{"formula": "Co3Ni", "sg": "R-3m", "xc": "PBEsol", "net spin moment [μB per atom]": 1.4}
{"formula": "Cs4IrS4", "sg": "C2/m", "xc": "HSEsol", "remark": "not the ground state", "net spin moment [μB per atom]": 0.3}